non-crystalline In–Ga–Zn oxide with [In]:[Ga]:[Zn] = 3:1:1, O atom (bonded to 4 In at 2.12 to 2.31 Å), quenched, defect-free, sample ID 3 by HSE06 on r2SCAN geometries (remark: such values missed their lab check; a learned potential made the glass) => electric quadrupole coupling constant C_Q of the O-17 nucleus 6.03 MHz